Within r2SCAN+U, CaVF$_{6}$ in P-1, no. 2 is found to have a volume of 15.0 Å³/atom.
Within r2SCAN, HoAsSe in Pnma is found to have a rms displacement at 298 K (Ho, a) of 0.083 Å, a rms displacement at 298 K (Ho, b) of 0.072 Å, a rms displacement at 298 K (Ho, c) of 0.072 Å, a rms displacement at 298 K (As, a) of 0.084 Å, a rms displacement at 298 K (As, b) of 0.083 Å and a rms displacement at 298 K (As, c) of 0.080 Å.